Calculated properties

With PET-OMAD-S (machine-learned potential), we obtain for orthorhombic TaV₃Pt₁₂ (Fmm2) a formation energy of -0.5 eV atom⁻¹.